reaction Ru(cymene)(tmm)* + O* → Ru(CH2C(CH)CH2)(cymene)* + OH* on Ru(0001) precovered with 5.0 O per nm², 1.59 nm² cell, cymene: p-cymene, tmm: trimethylenemethane
functional: rev-vdW-DF2
remark: this method missed its lab check on clean surfaces' barriers; the clean surface's cell may differ in width
transition-state destabilisation relative to the clean surface, both energies referenced to the gas (positive = less stable): 0.46 eV

elementary step Rh(hfac)(CO)2* → Rh(hfac)(CO)* + CO* on Si-precovered Rh(211) (4.5 Si/nm²), 1.78 nm² cell, hfac: hexafluoroacetylacetonate
functional: optB88-vdW//rev-vdW-DF2
remark: the same calculation in rev-vdW-DF2 missed its lab check on clean surfaces' barriers; DFT didn't follow the whole path; it binds differently on the clean surface
transition-state destabilisation relative to the clean surface, both energies referenced to the gas (positive = less stable): 0.64 eV

H2O2(ads) → OOH(ads) + H(ads) on Mo(110) at a (CH3)3CN precoverage of 2.9 nm⁻², slab cell with a surface area of 1.75 nm²
functional: rev-vdW-DF2
remark: this method missed its lab check on clean surfaces' barriers; only an estimate, as no saddle converged; a reactant or product has no intact minimum; the clean surface's cell may differ in width; the clean surface's value is doubtful
transition-state destabilisation relative to the clean surface, both energies referenced to the gas (positive = less stable): -0.21 eV

CH3CH(CH3)OH* → CH3CH(CH3)O* + H* on EtCp-precovered Ir(111) (1.9 EtCp/nm²), slab cell with a surface area of 1.61 nm²
functional: r²SCAN+rVV10//rev-vdW-DF2
remark: the same calculation in rev-vdW-DF2 missed its lab check on clean surfaces' barriers; it binds differently on the clean surface; the clean surface's cell may differ in width
transition-state destabilisation relative to the clean surface, both energies referenced to the gas (positive = less stable): 0.02 eV